crystal, case, theory, remark, result
reaction HfHCp(NH)Cl* → HfHCpCl* + NH* on Hf/N-terminated HfN(100), -, harmonic transition-state theory on rev-vdW-DF2, this method missed its lab check on barriers, "log10 of the forward rate constant in s⁻¹ (200 °C) -4.8; log10 of the forward rate constant in s⁻¹ (300 °C) -1.7; log10 of the forward rate constant in s⁻¹ (400 °C) 0.4; log10 of the backward rate constant in s⁻¹ (300 °C, per site at unit coverages) 10.2"
reaction ZrCpCl3* + Al* → ZrCpCl2* + AlCl* on Al-terminated D023-ZrAl3(110), -, harmonic transition-state theory on r2SCAN+rVV10//rev-vdW-DF2, the same calculation in rev-vdW-DF2 missed its lab check on barriers, "log10 of the forward rate constant in s⁻¹ (200 °C, per site at unit coverages) 5.7; log10 of the forward rate constant in s⁻¹ (300 °C, per site at unit coverages) 7.0; log10 of the forward rate constant in s⁻¹ (400 °C, per site at unit coverages) 7.8; log10 of the backward rate constant in s⁻¹ (300 °C, per site at unit coverages) 4.3"
reaction MoCp(CO)2(NO)* + H* → Mo(CO)2(NO)* + CpH* on Mo(111), -, harmonic transition-state theory on optB88-vdW//rev-vdW-DF2, "the same calculation in rev-vdW-DF2 missed its lab check on barriers; an adsorbate's ring lies on the surface, and has nearly left its metal; the saddle is only one stage's, and another may be higher; DFT didn't follow the whole path", "log10 of the forward rate constant in s⁻¹ (200 °C, per site at unit coverages) -3.4; log10 of the forward rate constant in s⁻¹ (300 °C, per site at unit coverages) -0.5; log10 of the forward rate constant in s⁻¹ (400 °C, per site at unit coverages) 1.5"
dissociation SiCl₄* → SiCl₃* + Cl* on the mixed Ru/Si-terminated RuSi(110) surface (CsCl structure) precovered with 2.1 tmm per nm², "0.97 nm² cell, tmm: trimethylenemethane", harmonic transition-state theory on r2SCAN+rVV10//rev-vdW-DF2, "the same calculation in rev-vdW-DF2 missed its lab check on clean surfaces' barriers; may be too fast, as any rise to the separated fragments isn't counted; DFT didn't follow the whole path", "log10 of the forward rate constant in s⁻¹ (200 °C) 4.4; log10 of the forward rate constant in s⁻¹ (300 °C) 5.8; log10 of the forward rate constant in s⁻¹ (400 °C) 6.8; log10 of the reaction probability per collision from the gas (300 °C, if the layer doesn't block it) -5.9"
Si₂H₆* → 2 SiH₃* on mixed Ni/Si-terminated NiSi(111) with 2.6 PF₃/nm² preadsorbed, 1.16 nm² cell, harmonic transition-state theory on r2SCAN+rVV10//rev-vdW-DF2, "the same calculation in rev-vdW-DF2 missed its lab check on clean surfaces' barriers; the surface itself rearranges; the layer rearranges into a higher form than its reference, and a lower one may exist", "log10 of the forward rate constant in s⁻¹ (200 °C) 5.0; log10 of the forward rate constant in s⁻¹ (300 °C) 6.0; log10 of the forward rate constant in s⁻¹ (400 °C) 6.7; log10 of the backward rate constant in s⁻¹ (300 °C, per site at unit coverages) -7.7"
reaction Co(Me-amd)2* + H* → Co(Me-amd)* + HMe-amd* on Co/Si-terminated CoSi2(110), "HMe-amd: N,N'-dimethylacetamidine, Me-amd: N,N'-dimethylacetamidinate", harmonic transition-state theory on rev-vdW-DF2, "this method missed its lab check on barriers; the saddle is only one stage's, and another may be higher; DFT didn't follow the whole path", "log10 of the forward rate constant in s⁻¹ (200 °C, per site at unit coverages) 2.1; log10 of the forward rate constant in s⁻¹ (300 °C, per site at unit coverages) 4.1; log10 of the forward rate constant in s⁻¹ (400 °C, per site at unit coverages) 5.5; log10 of the backward rate constant in s⁻¹ (300 °C, per site at unit coverages) -15.3"
reaction Ru(CH2CHCHCH2)(PhEt)* → Ru(CH2CHCHCH)(PhEt)* + H* on Ru(10-15) precovered with 5.9 O per nm², "1.69 nm² cell, PhEt: ethylbenzene", harmonic transition-state theory on RPBE//rev-vdW-DF2, "the layer rearranges into a higher form than its reference, and a lower one may exist; the search may have missed a lower arrangement of the layer; may be too fast, as any rise to the separated fragments isn't counted", "log10 of the forward rate constant in s⁻¹ (200 °C) 4.9; log10 of the forward rate constant in s⁻¹ (300 °C) 6.3; log10 of the forward rate constant in s⁻¹ (400 °C) 7.3; log10 of the reaction probability per collision from the gas (300 °C, if the layer doesn't block it) -11.3"
the reaction NiCp2* → Ni(Cp)* + (Cp)* on Ni(111), -, harmonic transition-state theory on RPBE//rev-vdW-DF2, "the path may rise further; only an estimate, as no saddle converged", "log10 of the forward rate constant in s⁻¹ (200 °C) 5.3; log10 of the forward rate constant in s⁻¹ (300 °C) 6.4; log10 of the forward rate constant in s⁻¹ (400 °C) 7.2; log10 of the backward rate constant in s⁻¹ (300 °C, per site at unit coverages) -6.3; log10 of the reaction probability per collision from the gas (300 °C) -11.4"
Pt(CH₃)(ads) → Pt(ads) + CH₃(ads) on Pt(111), -, harmonic transition-state theory on rev-vdW-DF2, "this method missed its lab check on barriers; the barrier may be far too high, as the top wasn't joined to the reactant; no saddle, as the path falls straight to the products", "log10 of the forward rate constant in s⁻¹ (200 °C) 5.6; log10 of the forward rate constant in s⁻¹ (300 °C) 6.8; log10 of the forward rate constant in s⁻¹ (400 °C) 7.5; log10 of the backward rate constant in s⁻¹ (300 °C, per site at unit coverages) 9.1"
reaction Ir(EtCp)(cod)* → Ir(cyclo[C(CHCH3)CHCHCHCH])(cod)* + H* on Ir(211) precovered with 7.7 CO per nm², "1.82 nm² cell, cod: 1,5-cyclooctadiene", harmonic transition-state theory on rev-vdW-DF2, "this method missed its lab check on clean surfaces' barriers; may be too fast, as any rise to the separated fragments isn't counted", log10 of the forward rate constant in s⁻¹ (200 °C) 7.7; log10 of the forward rate constant in s⁻¹ (300 °C) 8.6; log10 of the forward rate constant in s⁻¹ (400 °C) 9.2
Rh(Me-amd)(CO)₂* -> Rh(CH₃NC(CH₃)NCH₂)(CO)₂* + H* on Rh(111) with 23.5×10¹⁴ B cm⁻² preadsorbed, "1.57 nm² cell, Me-amd: N,N'-dimethylacetamidinate", harmonic transition-state theory on rev-vdW-DF2, this method missed its lab check on clean surfaces' barriers; the surface itself rearranges; an adsorbed state may be short-lived; the layer has a lower arrangement that the search missed; the search may have missed a lower arrangement of the layer, log10 of the forward rate constant in s⁻¹ (200 °C) 9.5; log10 of the forward rate constant in s⁻¹ (300 °C) 10.1; log10 of the forward rate constant in s⁻¹ (400 °C) 10.5
reaction Ti(C6H6)2* → Ti(cyclo[CCHCHCHCHCH])(C6H6)* + H* on Si/Ti-terminated C54-TiSi2(131) (axes a < b < c), -, harmonic transition-state theory on r2SCAN+rVV10//rev-vdW-DF2, "the same calculation in rev-vdW-DF2 missed its lab check on barriers; the barrier may be too low, as DFT didn't follow the whole path", "log10 of the forward rate constant in s⁻¹ (200 °C) 6.5; log10 of the forward rate constant in s⁻¹ (300 °C) 7.3; log10 of the forward rate constant in s⁻¹ (400 °C) 7.9; log10 of the backward rate constant in s⁻¹ (300 °C, per site at unit coverages) -6.9; log10 of the reaction probability per collision from the gas (300 °C) 0.0"
CH₃CCHNCH₃* → CH₃NCHCCH₂* + H* step on a θ-CuAl₂(101) slab with mixed Al/Cu termination, -, harmonic transition-state theory on rev-vdW-DF2, this method missed its lab check on barriers; the surface itself rearranges, log10 of the forward rate constant in s⁻¹ (200 °C) 0.6; log10 of the forward rate constant in s⁻¹ (300 °C) 2.8; log10 of the forward rate constant in s⁻¹ (400 °C) 4.4
"H atom transfer from adsorbed AlHCl₂ to the Al-terminated NiAl(100) surface, leaving AlCl₂*", -, harmonic transition-state theory on r2SCAN+rVV10//rev-vdW-DF2, the same calculation in rev-vdW-DF2 missed its lab check on barriers, "log10 of the forward rate constant in s⁻¹ (200 °C) 8.4; log10 of the forward rate constant in s⁻¹ (300 °C) 9.2; log10 of the forward rate constant in s⁻¹ (400 °C) 9.8; log10 of the backward rate constant in s⁻¹ (300 °C, per site at unit coverages) 8.8; log10 of the reaction probability per collision from the gas (300 °C) 0.0"
the reaction Al(CH3CH(CH2)CH3)2F* → Al(CH3CH(CH2)CH3)F* + CH3CH(CH2)CH3* on Al-terminated Ni2Al3(10-11), -, harmonic transition-state theory on r2SCAN+rVV10//rev-vdW-DF2, the same calculation in rev-vdW-DF2 missed its lab check on barriers, "log10 of the forward rate constant in s⁻¹ (200 °C) 7.3; log10 of the forward rate constant in s⁻¹ (300 °C) 8.1; log10 of the forward rate constant in s⁻¹ (400 °C) 8.7; log10 of the backward rate constant in s⁻¹ (300 °C, per site at unit coverages) 5.4; log10 of the reaction probability per collision from the gas (300 °C) 0.0"
"dissociation of adsorbed SiCl₄ into adsorbed SiCl₃ and Cl on the I-covered, Si-terminated Mo₃Si(110) surface (5.9 I nm⁻²)", 1.35 nm² cell, harmonic transition-state theory on RPBE//rev-vdW-DF2, "the layer rearranges into a higher form than its reference, and a lower one may exist; DFT didn't follow the whole path; may be too fast, as any rise to the separated fragments isn't counted; the reactant is unbound in this method, so this means little", log10 of the forward rate constant in s⁻¹ (200 °C) -31.6; log10 of the forward rate constant in s⁻¹ (300 °C) -24.1; log10 of the forward rate constant in s⁻¹ (400 °C) -18.8